Simulation summary

non-crystalline In-Ga oxide of metal composition In:Ga = 1:2, Ga atom (bonded to 4 O; 3.60 Å from the defect) at an O vacancy holding two H (charge 0; as two H on metals; the missing O was bonded to 4 Ga; nearest metals Ga at 1.6 Å, Ga at 2.1 Å, Ga at 2.3 Å, Ga at 2.3 Å and Ga at 3.2 Å) by DFT-r2SCAN (remark: not checked against measurements; a learned potential made the glass; with the core hole its sign may differ) -> initial-state ΔBE(Ga 1s) vs. the Ga mean in the defect-free film 0.40 eV, Ga 1s BE shift (initial state only, same atom, defective minus pristine) 0.28 eV
Ru(0001), with a quarter layer of O in hcp hollows (2×2), surface O atom (bonded to 3 Ru, and to Hf of the adsorbate; 0.2 Å above the adsorbate-free surface's top heavy atom) beside reacted HfCp2Me2 (split into C11H13Hf (on O) and CH3 (on Ru)), coverage 0.99 per nm² by r²SCAN ΔSCF on r²SCAN+rVV10 geometries (remark: its lab check passed, but had no case like this; other products may be lower) -> binding energy Eb of the oxygen 1s level with respect to the Fermi energy after calibration to one experimental line 530.63 eV
Si3Ge:Ga (P-4m2, [Ga] = 7.5×10²⁰ cm⁻³, 2.08% of Si sites), ordered alloy, periodic array of neutral dopants, site beside 2 Si and 2 Ge, at the undoped r2SCAN lattice, site symmetry mm2, no spin-orbit coupling by HSE06 on r²SCAN geometries (remark: not checked against measurements; another form is close in energy, and other methods may prefer it) -> number of delocalised holes introduced per dopant 1
fcc Co, vacancy-mediated cobalt self-diffusion, path: a nearest-neighbour hop by RPBE (remark: this method missed its lab check) -> lowest principal value of the elastic dipole difference, saddle point minus orientation-averaged ground state (positive = expansive) -1.4 eV, middle principal value of the elastic dipole difference between the transition state and the orientational average of the ground state, positive for expansion 0.4 eV, max. principal value of the migration dipole tensor, transition state minus orientational average of the ground state (> 0 for expansion) 6.6 eV
hydrogenated amorphous silicon carbide (SiC:H) with 42% H (modelled as Si40C44H60), reaction Si-H + HCl → Si-Cl + H2 of one molecule with one Si-H bond, at one 1.48 Å bond picked as typical, with the attacked Si bonded to H at 1.48, C at 1.85, C at 1.87 and C at 1.89 Å, and the leaving H to 1 Si by rev-vdW-DF2 on r²SCAN+rVV10 geometries (remark: barely checked against measurements; the glass is a bond-switching model; probably about 0.2 eV too low, to judge by coupled cluster on molecules) -> relative TS energy ΔETS (w.r.t. the gas-phase reactant and guest-free glass) 1.64 eV, Ea (from the molecule's lowest state next to the bond) 1.53 eV
a-SiO2 with a surface fluorine concentration of 4.1 at./nm², etch step (*O)2SiF2 + H2O(g) → (*O)SiF2(OH) + *OH (H2O breaking the Si-O back bond), site: Si, initial bonds: F 1.56 Å, F 1.58 Å, O 1.60 Å, O 1.61 Å, bond broken: 1.61 Å, cell area: 1.45 nm² by HSE06-D3(BJ)//r²SCAN+rVV10 (remark: r2SCAN+rVV10 missed its lab check on barriers; one patch of a glass that a learned potential made; one site of one small amorphous model; the surface is metastable, as it has a lower form) -> activation energy from the adsorbed state 1.18 eV, transition-state energy relative to the separated reactants 0.88 eV, Ea,rev 0.92 eV, overall energy barrier (largest rise from any state to a later one) 1.18 eV
gas-phase dissociative ionization e⁻ + RhMeF → RhF + CH3⁺ + 2 e⁻ by r²SCAN-D4//ωB97X-D3(BJ) (remark: not checked against measurements; an electronic state is unsure) -> thermochemical threshold at 0 K 12.43 eV
wurtzite-type Al0.67Sc0.33N with lanthanum substituted on 16.7% of the cation sites, (0001) thin film under -3% biaxial strain, one quasirandom Al24Sc16La8N48 supercell, monodomain state by DFT-r2SCAN (remark: not checked against measurements) -> elastic stiffness constant C11 186 GPa, elastic stiffness constant C12 124 GPa, elastic stiffness constant C13 101 GPa, elastic stiffness constant C33 217 GPa, elastic stiffness constant C44 39 GPa
gas-phase reaction NiCl2 + NH3 → NiCl(NH2) + HCl by r²SCAN-D4//PBE0-D3(BJ) (remark: not checked against measurements; the saddle lies below the separated products; the barrier from the reactants' complex may be much higher) -> one-step barrier height in enthalpy at 298 K with respect to the free reactants 66.1 kJ mol⁻¹
short-circuited TiN(111)/Hf0.5Zr0.5O2(001)/TiN(111) capacitor with a polar Pca2_1 film and Ti-terminated electrodes, monodomain ordered-alloy film 8 cation layers thick, rock-salt TiN strained into registry with it, atomically sharp interfaces, cubic fluorite taken as zero polarization, F added to the top interface at 1/2 per outermost cation, Pup state (toward the top electrode) by r²SCAN+rVV10 (remark: the same calculation in HSE06 missed its lab check; sensitive to spin) -> Schottky barrier for electrons ΦBn (P away from the contact) 0.95 eV, Φn (P pointing toward the interface) 0.75 eV, Schottky barrier for holes ΦBp (P away from the contact) 3.67 eV, Schottky barrier for holes ΦBp (P toward the contact) 3.87 eV
N2OSi2 in Cmc21, H_{i}–V_{N} pair, charge -2, C1 symmetry, local vibrational mode: the only one, mainly a stretch of Si-H by DFT-r2SCAN -> Δω_harm (H→D at the defect) -507.2 1/cm, ν(H)/ν(D) (harmonic, H → D at the defect) 1.394
near-interface H interstitial in the m-HfO2(001)/a-SiO2 stack, 1.5 Å into the amorphous SiO2 from interface 1, bonded to 1 O at charge +1, bonded to 1 Si at charge -1, Fermi level at the VBM of monoclinic HfO2, against H2 molecules by DFT-HSE06 (remark: one site in one model; not checked against measurements) -> ΔHf (q = +1) -3.53 eV, ΔHf (q = -1) 4.66 eV
non-crystalline In-Zn oxide of metal composition In:Zn = 1:1, Zn atom (bonded to 4 O; 3.01 Å from the defect) at interstitial H (charge +1; as a hydroxyl; nearest metals Zn at 2.5 Å, Zn at 2.6 Å, Zn at 2.6 Å, Zn at 2.7 Å and Zn at 2.7 Å) by DFT-r2SCAN (remark: such values missed their lab check; a learned potential made the glass; the structure isn't a minimum in HSE06; includes a lasting rearrangement of the glass) -> C_Q (e²qQ/h) of ⁶⁷Zn 10.8 MHz, EFG asymmetry parameter η 0.87
AlNi in Pm-3m, pulled along [100] under a steady isostatic pressure of 4 GPa, otherwise free to deform, stress and strain zeroed after pressurization by DFT-r2SCAN (remark: past the first instability in r2SCAN) -> minimum eigenvalue of the acoustic tensor at 40% tensile strain -7.0 GPa, minimum eigenvalue of the acoustic tensor at 42.5% tensile strain -12.2 GPa, minimum eigenvalue of the acoustic tensor at 47.5% tensile strain -26.9 GPa, minimum eigenvalue of the acoustic tensor at 55% tensile strain -49.8 GPa
Mo atom occupying an Ta site in amorphous Ta4N5, avg. over sites by RPBE on r²SCAN geometries (remark: not checked against measurements; a learned potential made the glass) -> substitution energy relative to bulk Mo and bulk Ta 1.24 eV
B2 AlIr in Pm-3m by DFT-r2SCAN (remark: not checked against measurements) -> ρ₀λ figure of merit in the constant-mean-free-path approximation 24.0 ×10⁻¹⁶ Ω m²
non-crystalline In-Ga oxide of metal composition In:Ga = 2:1, In atom (neighbours O at 2.02, 2.10, 2.11, 2.20 and 2.27 Å; nearest metal Ga at 3.17 Å; 5.28 Å from the defect) at an O vacancy (charge +1; the missing O was bonded to 1 In and 2 Ga; nearest metals Ga at 2.1 Å, Ga at 2.5 Å, In at 2.6 Å, In at 3.3 Å and Ga at 3.3 Å) by DFT-r2SCAN (remark: a learned potential made the glass; it may ionize in a larger cell; this form is never the stable one in HSE06) -> s-orbital spin population in the atom's PAW sphere 0.008 electrons, p-projected spin density integrated over the atomic PAW sphere 0.002 electrons, d-projected spin population within the atomic PAW sphere 0.000 electrons
CF2 adsorbed on hydroxylated monoclinic HfO2(-111), with 2.3 terminal OH, 2.3 bridging OH and 2.3 H2O per nm², coverage 0.76 per nm², reacted: split into CF (on O) and F (on Hf), 1 C-F bond opened by rev-vdW-DF2//r²SCAN+rVV10 (remark: not checked against measurements; other products may be lower) -> reactive adsorption energy from the gas (negative if exothermic) -2.03 eV
wurtzite-type Al0.67Sc0.33N with gallium substituted on 8.33% of the cation sites, ε = +1% (biaxial), (0001) film, Al28Sc16Ga4N48 SQS supercell, collective wurtzite-to-wurtzite inversion via the layered-hexagonal geometry by DFT-r2SCAN (remark: the same calculation in r2SCAN+rVV10 missed its lab check; real films switch at far lower fields) -> Ec (intrinsic, max. path slope, forward) 19.6 MV/cm, backward-switching intrinsic Ec, from the steepest gradient of the energy–polarization path 19.6 MV/cm
clean RuAl(110) slab, surface Ru atom (bonded to 6 Al and 4 Ru, and to F of the adsorbate; level with the adsorbate-free surface's top heavy atom) beside reacted XeF2 (split into Xe (on Ru), F (on Al) and F (on Al and Ru)), coverage 1.00 × 10¹⁴ cm⁻² by r²SCAN+rVV10 (remark: other products may be lower) -> d_min(Ru–Al) 2.49 Å, Ru-Al bond length (max) 2.72 Å, smallest bonded Ru–Ru distance 2.77 Å, maximum Ru–Ru bond length 3.19 Å, d(Ru–F_ads) 2.41 Å
H + Os system (two neutral atoms in free space), head-on approach along the lowest potential curve found, at the stated c.m. energy by scalar-relativistic MP2 (remark: not checked against measurements; less sure, as one determinant describes the pair poorly) -> minimum internuclear distance at a collision energy of 3000 eV 0.1301 Å
amorphous-phase In2O3, 11 non-hydroxyl O atoms (those within 4 Å of the defect) at interstitial H (charge -1; as a hydroxyl; nearest metals In at 2.2 Å, In at 2.4 Å, In at 2.5 Å, In at 3.0 Å and In at 3.4 Å) by DFT-r2SCAN (remark: not checked against measurements; a learned potential made the glass; it may ionize in a larger cell; metals trap two of the electrons, and in HSE06 such forms are almost never as stable as charge +1; without the cell's charged background, about 0.2 eV higher per unit of positive charge) -> mean initial-state O 1s core-level shift (CLS) in binding energy vs. the same atoms without the defect 0.02 eV
CH2 adsorbed on the Al/Co-terminated CoAl(110) surface by rev-vdW-DF2 -> closest C(ads)–Co(surf) contact 1.85 Å, closest C(ads)–Al(surf) contact 2.40 Å, closest H(ads)–Co(surf) contact 1.61 Å, longest C–H bond in the adsorbed species 1.23 Å
non-crystalline In-Zn oxide of metal composition In:Zn = 1:3, metal with a share of the trapped electrons at an O vacancy (charge 0) by LAK on r²SCAN geometries (remark: such values missed their lab check, which had only other elements; a learned potential made the glass; most sites may ionize in a larger cell; some sites include a lasting rearrangement of the glass) -> site-averaged magnitude of C_Q for ¹¹⁵In (14 sites with In in that position) 205 MHz, smallest absolute ¹¹⁵In quadrupole coupling constant C_Q among 14 sites where the atom is In 117 MHz, ¹¹⁵In nuclear quadrupole coupling constant C_Q (absolute value, maximum over 14 indium sites) 297 MHz, 1σ width of the distribution of indium-115 quadrupolar coupling (C_Q) magnitudes over 14 In sites 57 MHz, 10-site mean of the magnitude of C_Q = eQV_zz/h for In-115 bound to 4 O 200 MHz, 3-site mean of the magnitude of C_Q = eQV_zz/h for In-115 bound to 5 O 195 MHz
ceria (CeO2) in Fm-3m, point defect F_{O} by DFT-r2SCAN -> number of unpaired electrons in the +1 charge state 0.0, number of unpaired electrons in the 0 charge state 1
Cl-covered Si(110), reaction GeH4(g) + Cl* → GeH3* + HCl(g) (exchange with a surface group; the two bonds swap partners) at a surface Si atom, 1.25 nm² cell by RPBE//r²SCAN+rVV10 (remark: not checked against measurements; includes the strain of a crowded layer) -> adsorption energy before reaction (negative if bound) 0.08 eV, E_rxn (separated products vs. separated reactants) 0.71 eV, energy of the adsorbed products relative to the separated reactants, before desorption 3.87 eV
the gas-phase ion-pair formation e⁻ + ZrF3Cl → ZrF2Cl⁺ + F⁻ + e⁻ by CCSD(T)//ωB97X-D3(BJ) (remark: not checked against measurements) -> thermochemical threshold at 0 K 11.27 eV
4H-CSi, H_{i}–As_{Si} pair, 4H, q = 0, Si site (4 × C at 1.88–1.89 Å) by DFT-r2SCAN (remark: such values missed their lab check) -> initial-state chemical shift of the C 1s binding energy with respect to the defect-free host, averaged over 3 atoms located 1.9 Å from the center of the defect 0.67 eV, initial-state chemical shift of the Si 2p binding energy with respect to the defect-free host, averaged over 3 atoms located 2.3 Å from the center of the defect 0.00 eV, C 1s BE(defective) − BE(pristine), initial state only, 3-atom mean for the lower-valued of 2 kinds of site at 2.9 Å from the defect centre -0.21 eV, initial-state chemical shift of the carbon 1s binding energy, referenced to the perfect lattice, for the atom with the higher value of 2 distinct kinds lying 2.9 Å from the centre of the defect 0.61 eV, initial-state chemical shift of the Si 2p binding energy with respect to the defect-free host, averaged over 4 atoms located 3.3 Å from the center of the defect 0.06 eV, initial-state C 1s core-level binding energy shift relative to the pristine crystal for an atom 4.1 Å from the defect center -0.16 eV
P42/nmc HfO2 containing 12.5 cation% Y, 6.25 cation% Si and compensating vacancies on 3.12% of O sites, zero external stress, random alloy modelled by one Hf26Y4Si2O62 SQS by DFT (LDA) (remark: not checked against measurements) -> computed Eg (counting any defect levels) 4.3 eV
Si at the Σ9 (221)[1-10] symmetric tilt grain boundary in fcc Ir, interstitial, 2.25 solute atoms per nm² by LAK + Landauer transport (remark: the same calculation in r2SCAN missed its lab check on pure metals' clean boundaries; may not be converged) -> added area-specific resistance vs. the undoped boundary 0.084 fΩ m², RA 0.758 fΩ m², average reflection probability R 59.4 %, specific Landauer conductance (per unit area) 0.7830 ×10¹⁵ S/m²
clean TiN(100) slab, Sn atom (in C6H18N3Sn; bonded to 3 N, and to Ti of the surface) of reacted Sn(NMe2)4 (split into C6H18N3Sn (on Ti) and C2H6N (on Ti)), coverage 0.86 × 10¹⁴ cm⁻² by RPBE ΔSCF on r²SCAN+rVV10 geometries (remark: not checked against measurements; other products may be lower) -> core-level Sn 3d5/2 binding-energy shift (relative to Sn bonded to 4 N in gaseous Sn(NMe2)4, after adding the adsorbate-free surface's work function) -2.56 eV
reaction GeO(OH)(g) + e⁻ → GeO⁺(g) + OH(g) + 2e⁻ by ωB97M-V//ωB97X-D3(BJ) (remark: not checked against measurements) -> thermochemical threshold at 0 K 12.31 eV